First-principles data

1. amorphous HfO₂/amorphous InGa₃Zn₂O₈ heterostructure, Hf atom (bonded to 6 O at 2.02 to 2.29 Å; 2.2 Å from the defect's centre; 5.0 Å into the amorphous HfO2 from the interface) at an O vacancy (charge +2; 5.8 Å into the amorphous HfO2 from the interface) in a stack: HSE06 ΔSCF (remark: atoms' shifts narrowly missed their lab check; one small model of the interface; the frozen core made Hf's shifts 21% too large in test molecules) Hf 4f chemical shift relative to the same atom in the absence of the defect 0.59 eV
2. amorphous HfO2 on amorphous SiO2, Hf atom (bonded to 1 H at 1.96 Å and 6 O at 2.00 to 2.42 Å; bonded to the added H; 0.4 Å into the amorphous HfO2 from the interface) at interstitial H (charge -1; 0.9 Å into the amorphous SiO2 from the interface) in a stack: PBEsol ΔSCF on HSE06 geometries (remark: atoms' shifts narrowly missed their lab check; one small model of the interface; the frozen core made Hf's shifts 21% too large in test molecules; not converged with the cell's size) Hf 4f chemical shift from the average binding energy in the bulk-like region of the amorphous HfO₂ in the absence of the defect -0.60 eV, Hf 4f ΔBE (initial-state part, ref. mean BE inside a-HfO₂ without the defect) -0.65 eV
3. monoclinic HfO₂, In(Hf) center, charge -1, atom: Hf with 7 O at 1.99 to 2.27 Å, 3.9 Å from the defect: PBEsol ΔSCF on r²SCAN geometries (remark: such values missed their lab check, which had only other elements; the frozen core may make Hf's shifts 10 to 20% too large) Hf 4f BE shift vs. pristine crystal -0.29 eV
4. HfZrO4 in Pc, La on Zr's site, polar orthorhombic phase, Hf and Zr in alternate (001) planes, charge -1, atom: Hf with 7 O at 2.01 to 2.32 Å, 3.7 Å from the defect: HSE06 ΔSCF on r²SCAN geometries (remark: such values missed their lab check, which had only other elements; the frozen core may make Hf's shifts 10 to 20% too large) Hf 4f BE shift vs. pristine crystal -0.30 eV
5. HfO2/SiO2 on Si(110), Hf atom (bonded to 5 O at 1.88 to 2.10 Å; 4.0 Å into the amorphous HfO2 from the SiO2/HfO2 interface nearest the channel's lower face) in a stack: r²SCAN ΔSCF on HSE06 geometries (remark: atoms' shifts narrowly missed their lab check; one small model of the interface; a final state kept from drawing electrons into an empty level; the frozen core made Hf's shifts 21% too large in test molecules) Hf 4f core-electron binding energy shift (ΔCEBE), with the a-HfO₂ interior average set to zero -0.37 eV
6. amorphous HfO2 between Pt(111) electrodes, Hf atom (bonded to 5 O at 2.02 to 2.19 Å and 2 Pt at 2.63 to 3.39 Å; 2.3 Å into the amorphous HfO2 from the electrode's outer plane) in a stack: PBEsol ΔSCF on r²SCAN geometries (remark: atoms' shifts narrowly missed their lab check; one small model of the interface; the stack has a lower, rebuilt form; the shift's zero is unsure by a few tenths of an eV; the frozen core made Hf's shifts 21% too large in test molecules) Hf 4f binding energy shift relative to the average in amorphous HfO₂ at 3 to 5.5 Å from the metal -0.47 eV, initial-state Hf 4f core-level BE shift (zero at the mean line 3–5.5 Å from the metal in amorphous HfO₂) -0.05 eV, final-state term of ΔE_B(Hf 4f) relative to the mean line 3–5.5 Å from the metal in a-HfO₂ -0.42 eV
7. HfO2 on Si(001), Hf atom (bonded to 7 O at 2.05 to 2.25 Å; 5.9 Å into the amorphous HfO2 from the interface) in a stack: PBEsol ΔSCF on HSE06 geometries (remark: atoms' shifts narrowly missed their lab check; one small model of the interface; a final state kept from drawing electrons into an empty level; the frozen core made Hf's shifts 21% too large in test molecules) Hf 4f core-electron binding energy shift (ΔCEBE), with the a-HfO₂ interior average set to zero 0.07 eV, initial-state contribution to the Hf 4f core-level shift relative to the mean line inside the amorphous HfO₂ 0.06 eV, total minus initial-state Hf 4f core-level shift (both relative to the mean line inside the amorphous HfO₂) 0.01 eV
8. HfO₂ (amorphous) on WS₂ (monolayer), Hf atom (bonded to 7 O at 2.03 to 2.30 Å; 2.3 Å into the amorphous HfO2 from the interface) in a stack: PBEsol ΔSCF on HSE06+D3(BJ) geometries (remark: atoms' shifts narrowly missed their lab check; one small model of the interface; the frozen core made Hf's shifts 21% too large in test molecules) Hf 4f core-electron binding energy shift (ΔCEBE), with the a-HfO₂ interior average set to zero 0.07 eV, initial-state contribution to the Hf 4f core-level shift relative to the mean line inside the amorphous HfO₂ 0.12 eV, total minus initial-state Hf 4f core-level shift (both relative to the mean line inside the amorphous HfO₂) -0.05 eV
9. HfO₂ (amorphous) on WSe₂ (monolayer), Hf atom (bonded to 8 O at 1.93 to 2.74 Å; 1.9 Å from the defect's centre; 2.9 Å into the amorphous HfO2 from the interface) at an O dangling bond (backed by two Hf) (charge -1; 1.5 Å into the amorphous HfO2 from the interface) in a stack: HSE06 ΔSCF on HSE06+D3(BJ) geometries (remark: atoms' shifts narrowly missed their lab check; one small model of the interface; the frozen core made Hf's shifts 21% too large in test molecules) Hf 4f chemical shift from the average binding energy in the bulk-like region of the amorphous HfO₂ in the absence of the defect 0.10 eV
10. orthorhombic Hf0.5Zr0.5O2(100) on amorphous SiO2, Hf atom (bonded to 7 O at 2.09 to 2.21 Å and 1 H at 2.46 Å; bonded to the added H; 4.0 Å into the orthorhombic Hf0.5Zr0.5O2 from the interface) at interstitial H (charge -1; 3.4 Å into the orthorhombic Hf0.5Zr0.5O2 from the interface) in a stack: HSE06 ΔSCF (remark: atoms' shifts narrowly missed their lab check; one small model of the interface; the alloy is an ordered stand-in; the frozen core made Hf's shifts 21% too large in test molecules) Hf 4f chemical shift relative to the same atom in the absence of the defect -0.24 eV
11. TiN(001)/amorphous HfO₂/TiN(001) with an excess of 5.2 O atoms nm⁻², Hf atom (bonded to 6 O at 2.06 to 2.33 Å and 1 N at 2.44 Å; 3.4 Å from the defect's centre; 3.4 Å into the amorphous HfO2 from the electrode's outer plane) at C on O's site (in the electrode's outer plane) in a stack: r²SCAN ΔSCF (remark: atoms' shifts narrowly missed their lab check; one small model of the interface; the stack has a lower, rebuilt form; includes a wider rearrangement of the stack; atoms move off their sites; the frozen core made Hf's shifts 21% too large in test molecules) Hf 4f chemical shift relative to the same atom in the absence of the defect -0.09 eV
12. amorphous HfO₂/amorphous Al₂O₃ heterostructure, Hf atom (bonded to 4 O at 1.94 to 2.11 Å; 2.0 Å from the defect's centre; 0.7 Å into the amorphous HfO2 from the interface) at an O vacancy (charge 0; 1.0 Å into the amorphous Al2O3 from the interface) in a stack: r²SCAN ΔSCF on HSE06 geometries (remark: atoms' shifts narrowly missed their lab check; one small model of the interface; the frozen core made Hf's shifts 21% too large in test molecules) Hf 4f chemical shift relative to the same atom in the absence of the defect -0.57 eV
13. amorphous HfO₂/amorphous In₃GaZn₂O₈ heterostructure, Hf atom (bonded to 7 O at 2.05 to 2.37 Å; 5.8 Å into the amorphous HfO2 from the interface) in a stack: PBEsol ΔSCF on HSE06 geometries (remark: atoms' shifts narrowly missed their lab check; one small model of the interface; the frozen core made Hf's shifts 21% too large in test molecules) Hf 4f core-electron binding energy shift (ΔCEBE), with the a-HfO₂ interior average set to zero 0.16 eV, initial-state contribution to the Hf 4f core-level shift relative to the mean line inside the amorphous HfO₂ 0.17 eV, total minus initial-state Hf 4f core-level shift (both relative to the mean line inside the amorphous HfO₂) -0.01 eV
14. amorphous HfO2 on amorphous In2O3, Hf atom (bonded to 6 O at 1.94 to 2.49 Å; 3.0 Å from the defect's centre; 0.6 Å into the amorphous HfO2 from the interface) at an O vacancy with added 2 H (charge +4; 2.1 Å into the amorphous In2O3 from the interface) in a stack: r²SCAN ΔSCF on HSE06 geometries (remark: atoms' shifts narrowly missed their lab check; one small model of the interface; the passivant doesn't stay bonded at the defect; the frozen core made Hf's shifts 21% too large in test molecules) Hf 4f chemical shift from the average binding energy in the bulk-like region of the amorphous HfO₂ in the absence of the defect 0.87 eV
15. amorphous HfO₂/amorphous InGaZnO₄ heterostructure, Hf atom (bonded to 4 O at 1.95 to 2.01 Å and 1 F at 2.30 Å; bonded to the added F; 1.4 Å into the amorphous HfO2 from the interface) at an O vacancy with added F (charge +1; 0.8 Å into the amorphous InGaZnO4 from the interface) in a stack: r²SCAN ΔSCF on HSE06 geometries (remark: atoms' shifts narrowly missed their lab check; one small model of the interface; includes a wider rearrangement of the stack; atoms move off their sites; the frozen core made Hf's shifts 21% too large in test molecules) Hf 4f chemical shift from the average binding energy in the bulk-like region of the amorphous HfO₂ in the absence of the defect 0.39 eV
16. HfO₂ (amorphous) on MoS₂ (monolayer), Hf atom (bonded to 6 O at 1.99 to 2.27 Å; 2.6 Å from the defect's centre; 5.1 Å into the amorphous HfO2 from the interface) at interstitial H (charge +1; 5.9 Å into the amorphous HfO2 from the interface) in a stack: HSE06 ΔSCF on HSE06+D3(BJ) geometries (remark: atoms' shifts narrowly missed their lab check; one small model of the interface; the frozen core made Hf's shifts 21% too large in test molecules) Hf 4f chemical shift relative to the same atom in the absence of the defect 0.52 eV
17. monoclinic InGaZnO₄ in P2/m, #10, Hf(In)–Fᵢ, Ga and Zn ordered in rows, charge 0, on the In site with 6 O at 2.17 to 2.23 Å, atom: Hf with 7 O at 2.12 to 2.31 Å and 1 F at 2.20 Å, part of the defect: HSE06 ΔSCF on r²SCAN geometries (remark: such values missed their lab check, which had only other elements; the frozen core may make Hf's shifts 10 to 20% too large) Hf 4f binding energy minus that of hafnium substituting for gallium in charge state +1 0.08 eV
18. monoclinic HfO2(010) between W(110) electrodes with 5.6 more O per nm², Hf atom (bonded to 5 O at 2.02 to 2.13 Å and 1 N at 2.13 Å; bonded to the added N; 2.9 Å into the monoclinic HfO2(010) from the electrode's outer plane) at N on O's site (1.7 Å into the monoclinic HfO2(010) from the electrode's outer plane) in a stack: LAK ΔSCF on r²SCAN geometries (remark: atoms' shifts narrowly missed their lab check; one small model of the interface; without the defect, a final state screened by an electron from the metal, up to 1 eV under the poorly screened one; the frozen core made Hf's shifts 21% too large in test molecules) Hf 4f chemical shift relative to the same atom in the absence of the defect -0.37 eV